Calculated properties

With PBEsol, we obtain for a (001) slab of titanium orthosilicate (TiSiO4) (P21/c) (9.5 Å slab) an electron affinity of 4.35 eV.
With r2SCAN+D3(BJ), we obtain for GeSSe (Pccm) a density of 3.681 g/cm³, a mean distance to the nearest neighbour of 2.298 Å, a lattice constant a of 6.049 Å, a lattice constant b of 9.170 Å, a lattice constant c of 5.975 Å and a mean distance from Ge to its 4 nearest neighbours of 2.298 Å. In experiments on GeSSe (α), the density is 4 g/cm³.
With HSE06, we obtain for Au4Nb(110) (I4/m) (4.5 Å slab) a work function of 4.82 eV.
With HSEsol, we obtain for AlNbO4 (F-43m) a computed widest gap near the Fermi level of 6.550 eV and a computed gap between filled and empty levels of 6.550 eV.
With AM05, we obtain for Ba3Rh(110) (Cmcm) (12.2 Å slab) (remark: doubtful: it includes the strain energy of another functional's geometry) a surface energy of 0.72 J/m².
Calculations on Sn substituting for Al in WFe4Al (F-43m) (1 in 4) with rSCAN (remark: doubtful: it includes the strain energy of another functional's geometry) yield a substitution energy of 0.99 eV.
Calculations on Au5In2Sb2 (P-3m1) with r²SCAN yield a formation energy of -0.09 eV per atom.
With r2SCAN+SOC, we obtain for Hf substituting for Ba in BaLaSi2 (P21/m) (1 in 8) a density of states within about 0.4 eV of the Fermi level of 0.632 states/eV per atom.
Calculations on a neutral cadmium-on-zinc antisite defect (site 1 of 3) in Cd2S3Se2Zn3 (Cm) (30-atom supercell, elemental reference states) with PBEsol yield a formation energy of 0.17 eV.
Calculations on O5TaV (P4/n) with HSE06 yield a computed widest gap near the Fermi level of 3.324 eV and a computed gap between filled and empty levels of 3.324 eV.
With LDA, we obtain for a neutral Ir interstitial in Mg3Y3IrPt2 (P31m) (27-atom cell, from the pure elements) (remark: doubtful: it includes the strain energy of another functional's geometry) a formation energy of 1.10 eV.
With N12-SX, we obtain for HgSeTeZn(100) (Pmn21) (8.5 Å slab) a computed band gap of 1.87 eV.
With LDA, we obtain for B-tantalum pentoxide(001) (13.4 Å slab) an electron affinity of 6.08 eV. Experimentally, Ta2O5 (phase not stated) has an electron affinity of 3.3 eV.
With PBEsol, we obtain for ordered W1.5Mo0.5Cr(101) (P4/mmm) (8.7 Å slab) a density of states within about 0.2 eV of the Fermi level of 0.993 states/eV per atom.
Calculations on hafnium on the strontium site (9-fold site) in InIr2SiSr2 (P4mm) (1/8 substitution) with r2SCAN+SOC yield a density of states within about 0.4 eV of the Fermi level of 0.493 states/eV per atom.
With HSE12s, we obtain for C3Ti2V2(001) (C2/m) (14.8 Å slab) a net magnetic moment of 0.16 μB per atom.
With HSE06, we obtain for a (11-20)-oriented slab of AlHSiSr (thickness ≈ 8 Å, Br substituted for the outermost H) an ionization potential of 4.66 eV.
With optB86b-vdW, we obtain for zirconium on the hafnium site in B6CrHf2 (P-31m) (1/6 substitution) a density of states within about 0.4 eV of the Fermi level of 0.276 states/eV per atom, a spin polarisation near the Fermi level of 41.93 %, a net spin moment of the cell of 5.886 μB and a largest spin moment on one atom of 1.908 μB.
With HSE06, we obtain for a neutral vacant sulfur site (next to 2 Mo and 1 W) in a sheet of MoS2Te2W (36-atom supercell) a computed widest gap near the Fermi level of 1.072 eV and a computed gap between filled and empty levels of 1.072 eV.
Calculations on a neutral iron-on-manganese antisite defect in Fe3MnN4 (I-42m) (32-atom supercell) with PBEsol yield a density of states within about 0.4 eV of the Fermi level of 0.776 states/eV per atom.
With HSE06, we obtain for a neutral vacant silver site in AgAl3Ba2Zn4 (P-4m2) (40-atom supercell, elemental reference states) (remark: doubtful: it includes the strain energy of another functional's geometry) a formation energy of 0.65 eV.
With HSE06, we obtain for a neutral vacant selenium site (site 3 of 3) in Cs2GeSe3 (C2/m) (36-atom supercell) a computed widest gap near the Fermi level of 2.180 eV and a computed gap between filled and empty levels of 2.180 eV.
Calculations on SSe7Ta2Zr2 (P-3m1) (intermediate pair configuration) with vdW-DF3-opt1 yield a density of states within about 0.4 eV of the Fermi level of 0.390 states/eV per atom.
Calculations on carbon on the nitrogen site in Hf2NZr (Cmmm) (1/9 substitution) with HSE06 yield a density of states within about 0.4 eV of the Fermi level of 0.393 states/eV per atom.